Formula, Case, Theory, Remark, Result
amorphous phase of In-Ga-Zn-O with 3:1:2 cation stoichiometry, "In atom (neighbours O at 2.13, 2.13, 2.17, 2.21 and 2.23 Å; H at 1.87 Å; nearest metal Ga at 3.12 Å; 1.87 Å from the defect) at interstitial H (charge 0; as H on metal; nearest metals Zn at 1.7 Å, In at 1.9 Å, In at 2.8 Å, Zn at 2.9 Å and Zn at 3.0 Å)", HSE06 on r²SCAN geometries, a learned potential made the glass; the structure isn't a minimum in HSE06; this form is never the stable one in HSE06, s contribution to the local spin moment in the PAW sphere -0.002 electrons; p component of the local spin magnetization in the PAW sphere 0.012 electrons; d contribution to the atomic spin moment inside the PAW sphere 0.021 electrons
low-density amorphous structure of InGaZnO4 at 5.53 grams per cubic centimetre, "O atom (neighbours Ga at 1.86 Å (which has 4 O), Zn at 1.98 Å (2 O), Zn at 2.01 Å (5 O), In at 2.30 Å (5 O); 3.09 Å from the defect) at an O vacancy (charge +1; the missing O was bonded to 2 In, 1 Ga and 1 Zn; nearest metals Zn at 1.7 Å, Ga at 1.9 Å, In at 2.3 Å, In at 2.7 Å and Zn at 3.8 Å)", HSE06 on r²SCAN geometries, a learned potential made the glass; this form is never the stable one in HSE06, s contribution to the local spin moment in the PAW sphere 0.005 electrons; p component of the local spin magnetization in the PAW sphere 0.055 electrons
amorphous phase of In-Ga-Zn-O with 10:1:1 cation stoichiometry, "O atom (neighbours In at 2.22 Å (which has 4 O), In at 2.23 Å (5 O), In at 2.28 Å (5 O), In at 2.48 Å (6 O); 2.76 Å from the defect) at an O vacancy holding one H (charge 0; as H on metal; the missing O was bonded to 4 In; nearest metals In at 1.9 Å, In at 2.3 Å, Zn at 2.6 Å, In at 2.8 Å and In at 2.9 Å)", r²SCAN, a learned potential made the glass; it may ionize in a larger cell; this form is never the stable one in HSE06, s contribution to the local spin moment in the PAW sphere 0.006 electrons; p component of the local spin magnetization in the PAW sphere 0.081 electrons
amorphous oxide of Ga and Zn in the atomic ratio 5:1, "H atom (no metal; nearest O at 2.62 and 2.70 Å; H at 0.746 Å) at an O vacancy holding two H (charge +1; as H2; the missing O was bonded to 3 Ga; nearest metals Ga at 1.7 Å, Ga at 2.6 Å, Ga at 2.8 Å, Ga at 2.9 Å and Ga at 3.4 Å)", r²SCAN, a learned potential made the glass; this form is never the stable one in HSE06, s contribution to the local spin moment in the PAW sphere 0.003 electrons
amorphous In-Zn oxide (In:Zn = 1:3), "O atom (neighbours Zn at 1.94 Å (which has 3 O), Zn at 2.06 Å (4 O), In at 2.11 Å (5 O), In at 2.22 Å (5 O); 2.9 Å from the defect) at an O vacancy (charge +1; the missing O was bonded to 1 In and 3 Zn; nearest metals Zn at 1.9 Å, Zn at 2.0 Å, Zn at 2.4 Å, In at 2.6 Å and Zn at 3.1 Å)", r²SCAN, a learned potential made the glass; it may ionize in a larger cell; this form is never the stable one in HSE06, s contribution to the local spin moment in the PAW sphere 0.005 electrons; p component of the local spin magnetization in the PAW sphere 0.028 electrons
amorphous In-Zn oxide (In:Zn = 1:2), "H atom (neighbours Zn at 1.76 Å (which has 4 O), Zn at 1.78 Å (3 O); nearest O at 2.35 and 2.64 Å) with the most spin in its sphere at interstitial H (charge 0; as H on metal; nearest metals Zn at 1.8 Å, Zn at 1.8 Å, In at 3.0 Å, In at 3.1 Å and Zn at 3.2 Å)", LAK on r²SCAN geometries, a learned potential made the glass; the structure isn't a minimum in HSE06; this form is never the stable one in HSE06, s contribution to the local spin moment in the PAW sphere 0.169 electrons
amorphous oxide of Ga and Zn in the atomic ratio 2:1, "O atom (neighbours Ga at 1.85 Å (which has 4 O), Ga at 1.87 Å (4 O), Ga at 1.88 Å (3 O); 3.3 Å from the defect) at an O vacancy holding one H (charge 0; as H on metal; the missing O was bonded to 3 Ga; nearest metals Ga at 1.7 Å, Ga at 1.7 Å, Ga at 2.0 Å, Ga at 3.3 Å and Zn at 3.4 Å)", HSE06 on r²SCAN geometries, a learned potential made the glass; this form is never the stable one in HSE06, s contribution to the local spin moment in the PAW sphere 0.006 electrons; p component of the local spin magnetization in the PAW sphere 0.025 electrons
amorphous oxide of In and Ga in the atomic ratio 2:1, "O atom (neighbours In at 2.09 Å (which has 3 O), In at 2.12 Å (6 O), In at 2.14 Å (5 O); 2.69 Å from the defect) at an O vacancy (charge +1; the missing O was bonded to 3 In; nearest metals In at 1.9 Å, In at 2.1 Å, In at 2.3 Å, In at 3.4 Å and In at 3.4 Å)", HSE06 on r²SCAN geometries, a learned potential made the glass; this form is never the stable one in HSE06, s contribution to the local spin moment in the PAW sphere 0.007 electrons; p component of the local spin magnetization in the PAW sphere 0.044 electrons
amorphous phase of In-Ga-Zn-O with 1:4:1 cation stoichiometry, "H atom (neighbours Ga at 1.57 Å (which has 3 O), Zn at 1.66 Å (4 O); nearest O at 2.24 and 2.65 Å) at an O vacancy holding one H (charge 0; as H on metal; the missing O was bonded to 1 In, 2 Ga and 1 Zn; nearest metals Ga at 1.8 Å, Zn at 2.1 Å, In at 2.3 Å, Ga at 2.5 Å and Ga at 3.5 Å)", LAK on r²SCAN geometries, a learned potential made the glass; it may ionize in a larger cell; this form is never the stable one in HSE06, s contribution to the local spin moment in the PAW sphere 0.002 electrons
amorphous phase of In-Ga-Zn-O with 1:3:2 cation stoichiometry, "H atom (neighbours Ga at 1.68 Å (which has 3 O), Ga at 1.74 Å (3 O); nearest O at 2.66 and 2.72 Å) at an O vacancy holding one H (charge 0; as H on metal; the missing O was bonded to 3 Ga; nearest metals Ga at 1.9 Å, Ga at 1.9 Å, Ga at 2.0 Å, Ga at 3.3 Å and Ga at 3.3 Å)", HSE06 on r²SCAN geometries, a learned potential made the glass; it may ionize in a larger cell; this form is never the stable one in HSE06, s contribution to the local spin moment in the PAW sphere 0.006 electrons
amorphous In-Zn oxide (In:Zn = 1:1), "O atom (neighbours Zn at 1.97 Å (which has 4 O), In at 2.15 Å (5 O), In at 2.22 Å (6 O), In at 2.28 Å (5 O); 5.39 Å from the defect) at an O vacancy holding one H (charge 0; as H on metal; the missing O was bonded to 2 In and 2 Zn; nearest metals In at 2.0 Å, Zn at 2.1 Å, In at 2.2 Å, Zn at 2.3 Å and Zn at 3.0 Å)", r²SCAN, a learned potential made the glass; it may ionize in a larger cell; this form is never the stable one in HSE06, s contribution to the local spin moment in the PAW sphere 0.006 electrons; p component of the local spin magnetization in the PAW sphere 0.062 electrons
amorphous phase of In-Ga-Zn-O with 1:1:2 cation stoichiometry, "In atom (neighbours O at 2.05, 2.09, 2.11, 2.14 and 2.18 Å; nearest metal Zn at 3.03 Å; 4.65 Å from the defect) at an O vacancy (charge +1; the missing O was bonded to 1 In and 2 Ga; nearest metals Ga at 1.8 Å, Ga at 1.8 Å, In at 2.3 Å, Zn at 3.1 Å and Ga at 3.4 Å)", LAK on r²SCAN geometries, a learned potential made the glass; this form is never the stable one in HSE06, s contribution to the local spin moment in the PAW sphere 0.002 electrons; p component of the local spin magnetization in the PAW sphere 0.003 electrons; d contribution to the atomic spin moment inside the PAW sphere 0.002 electrons
amorphous phase of In-Ga-Zn-O with 1:2:1 cation stoichiometry, "In atom (neighbours O at 2.12, 2.15, 2.17 and 2.27 Å; nearest metal Zn at 3.16 Å; 1.84 Å from the defect) with the most spin in its sphere at an O vacancy (charge +1; the missing O was bonded to 1 In and 2 Zn; nearest metals Zn at 1.8 Å, In at 1.8 Å, Zn at 1.9 Å, Ga at 3.5 Å and Ga at 3.7 Å)", LAK on r²SCAN geometries, a learned potential made the glass; this form is never the stable one in HSE06, s contribution to the local spin moment in the PAW sphere 0.143 electrons; p component of the local spin magnetization in the PAW sphere 0.074 electrons; d contribution to the atomic spin moment inside the PAW sphere 0.002 electrons
amorphous-phase Ga2O3, "Ga atom (neighbours O at 1.84, 1.85 and 1.89 Å; nearest metal Ga at 3.17 Å; 3.75 Å from the defect) with the most spin in its sphere at an O vacancy holding two H (charge +1; as one H on metal and a hydroxyl; the missing O was bonded to 3 Ga; nearest metals Ga at 2.0 Å, Ga at 2.2 Å, Ga at 2.6 Å, Ga at 2.7 Å and Ga at 2.9 Å)", LAK on r²SCAN geometries, a learned potential made the glass; this form is never the stable one in HSE06, s contribution to the local spin moment in the PAW sphere 0.149 electrons; p component of the local spin magnetization in the PAW sphere 0.130 electrons; d contribution to the atomic spin moment inside the PAW sphere 0.001 electrons
amorphous oxide of Ga and Zn in the atomic ratio 1:2, "Zn atom (neighbours O at 1.90, 1.96 and 2.02 Å; nearest metal Zn at 2.79 Å; 1.71 Å from the defect) with the most spin in its sphere at an O vacancy (charge +1; the missing O was bonded to 4 Zn; nearest metals Zn at 1.7 Å, Zn at 2.1 Å, Zn at 2.1 Å, Zn at 2.6 Å and Zn at 3.2 Å)", LAK on r²SCAN geometries, a learned potential made the glass; this form is never the stable one in HSE06, s contribution to the local spin moment in the PAW sphere 0.072 electrons; p component of the local spin magnetization in the PAW sphere 0.064 electrons; d contribution to the atomic spin moment inside the PAW sphere 0.000 electrons
amorphous phase of In-Ga-Zn-O with 2:1:1 cation stoichiometry, "In atom (neighbours O at 2.01, 2.07, 2.12, 2.25 and 2.29 Å; nearest metal Zn at 3.10 Å; 1.98 Å from the defect) at an O vacancy (charge +1; the missing O was bonded to 3 In and 1 Ga; nearest metals In at 1.9 Å, In at 2.0 Å, Ga at 2.4 Å, In at 2.8 Å and Zn at 3.3 Å)", LAK on r²SCAN geometries, a learned potential made the glass; it may ionize in a larger cell; this form is never the stable one in HSE06, s contribution to the local spin moment in the PAW sphere 0.007 electrons; p component of the local spin magnetization in the PAW sphere 0.012 electrons; d contribution to the atomic spin moment inside the PAW sphere 0.008 electrons
amorphous phase of In-Ga-Zn-O with 1:1:4 cation stoichiometry, "In atom (neighbours O at 2.10, 2.12, 2.14, 2.24, 2.46 and 2.50 Å; nearest metal Zn at 3.05 Å; 4.4 Å from the defect) at an O vacancy (charge +1; the missing O was bonded to 1 In and 2 Zn; nearest metals Zn at 1.6 Å, Zn at 1.7 Å, Zn at 2.7 Å, In at 3.0 Å and In at 3.1 Å)", LAK on r²SCAN geometries, a learned potential made the glass; it may ionize in a larger cell; this form is never the stable one in HSE06, s contribution to the local spin moment in the PAW sphere 0.001 electrons; p component of the local spin magnetization in the PAW sphere 0.000 electrons; d contribution to the atomic spin moment inside the PAW sphere 0.000 electrons
amorphous oxide of Ga and Zn in the atomic ratio 1:1, "O atom (neighbours Ga at 1.84 Å (which has 4 O), Ga at 1.86 Å (3 O), Zn at 2.02 Å (4 O); 3.1 Å from the defect) at an O vacancy (charge +1; the missing O was bonded to 2 Ga and 1 Zn; nearest metals Ga at 1.7 Å, Ga at 2.9 Å, Zn at 3.0 Å, Ga at 3.0 Å and Ga at 3.7 Å)", HSE06 on r²SCAN geometries, a learned potential made the glass; this form is never the stable one in HSE06, s contribution to the local spin moment in the PAW sphere 0.009 electrons; p component of the local spin magnetization in the PAW sphere 0.050 electrons
amorphous phase of In-Ga-Zn-O with 3:2:1 cation stoichiometry, "In atom (neighbours O at 2.09, 2.11, 2.13, 2.17, 2.40 and 2.55 Å; nearest metal Zn at 2.80 Å; 4.37 Å from the defect) at an O vacancy (charge +1; the missing O was bonded to 1 In, 1 Ga and 1 Zn; nearest metals In at 2.2 Å, Ga at 2.5 Å, Zn at 2.6 Å, Zn at 2.7 Å and In at 3.4 Å)", LAK on r²SCAN geometries, a learned potential made the glass; it may ionize in a larger cell; this form is never the stable one in HSE06, s contribution to the local spin moment in the PAW sphere 0.009 electrons; p component of the local spin magnetization in the PAW sphere 0.000 electrons; d contribution to the atomic spin moment inside the PAW sphere 0.000 electrons
amorphous In-Ga oxide (In:Ga = 1:5), "Ga atom (neighbours O at 1.83, 1.85 and 1.87 Å; nearest metal Ga at 2.71 Å; 1.9 Å from the defect) with the most spin in its sphere at an O vacancy (charge +1; the missing O was bonded to 3 Ga; nearest metals Ga at 1.5 Å, Ga at 1.9 Å, Ga at 2.1 Å, Ga at 3.2 Å and Ga at 3.5 Å)", HSE06 on r²SCAN geometries, a learned potential made the glass; this form is never the stable one in HSE06, s contribution to the local spin moment in the PAW sphere 0.116 electrons; p component of the local spin magnetization in the PAW sphere 0.130 electrons; d contribution to the atomic spin moment inside the PAW sphere 0.006 electrons
amorphous phase of In-Ga-Zn-O with 3:1:1 cation stoichiometry, "O atom (neighbours Zn at 1.93 Å (which has 4 O), In at 2.04 Å (4 O), In at 2.21 Å (5 O), In at 2.30 Å (5 O); 2.46 Å from the defect) at an O vacancy (charge +1; the missing O was bonded to 2 In and 1 Ga; nearest metals In at 1.7 Å, Ga at 2.0 Å, In at 2.3 Å, In at 3.0 Å and In at 3.4 Å)", r²SCAN, a learned potential made the glass; it may ionize in a larger cell; this form is never the stable one in HSE06, s contribution to the local spin moment in the PAW sphere 0.008 electrons; p component of the local spin magnetization in the PAW sphere 0.089 electrons
amorphous phase of In-Ga-Zn-O with 4:1:1 cation stoichiometry, "In atom (neighbours O at 2.14, 2.15, 2.18, 2.22 and 2.48 Å; nearest metal Zn at 2.90 Å; 5.97 Å from the defect) at an O vacancy holding one H (charge 0; as H on metal; the missing O was bonded to 3 In and 1 Zn; nearest metals Zn at 1.6 Å, In at 2.1 Å, In at 2.2 Å, In at 3.6 Å and In at 3.6 Å)", LAK on r²SCAN geometries, a learned potential made the glass; this form is never the stable one in HSE06, s contribution to the local spin moment in the PAW sphere 0.014 electrons; p component of the local spin magnetization in the PAW sphere 0.023 electrons; d contribution to the atomic spin moment inside the PAW sphere 0.010 electrons
amorphous oxide of In and Ga in the atomic ratio 1:1, "H atom (neighbours In at 1.85 Å (which has 4 O), In at 1.94 Å (4 O); nearest O at 2.70 and 2.71 Å) at an O vacancy holding one H (charge 0; as H on metal; the missing O was bonded to 3 In; nearest metals In at 1.9 Å, In at 2.1 Å, Ga at 3.2 Å, In at 3.3 Å and In at 3.5 Å)", HSE06 on r²SCAN geometries, a learned potential made the glass; it may ionize in a larger cell; this form is never the stable one in HSE06, s contribution to the local spin moment in the PAW sphere 0.001 electrons
amorphous oxide of In and Zn in the atomic ratio 5:1, "In atom (neighbours O at 2.01, 2.07 and 2.17 Å; nearest metal Zn at 3.36 Å; 1.79 Å from the defect) with the most spin in its sphere at an O vacancy (charge +1; the missing O was bonded to 3 In; nearest metals In at 1.8 Å, In at 2.0 Å, In at 2.2 Å, In at 3.6 Å and In at 3.6 Å)", LAK on r²SCAN geometries, a learned potential made the glass; this form is never the stable one in HSE06, s contribution to the local spin moment in the PAW sphere 0.091 electrons; p component of the local spin magnetization in the PAW sphere 0.092 electrons; d contribution to the atomic spin moment inside the PAW sphere 0.000 electrons
amorphous oxide of In and Zn in the atomic ratio 1:5, "In atom (neighbours O at 2.13, 2.15, 2.17, 2.18, 2.19 and 2.22 Å; nearest metal Zn at 2.86 Å; 4.42 Å from the defect) at interstitial H (charge 0; as H on metal; nearest metals Zn at 1.8 Å, In at 2.0 Å, Zn at 2.8 Å, Zn at 2.9 Å and Zn at 3.0 Å)", HSE06 on r²SCAN geometries, a learned potential made the glass; the structure isn't a minimum in HSE06; this form is never the stable one in HSE06, s contribution to the local spin moment in the PAW sphere -0.001 electrons; p component of the local spin magnetization in the PAW sphere 0.000 electrons; d contribution to the atomic spin moment inside the PAW sphere 0.001 electrons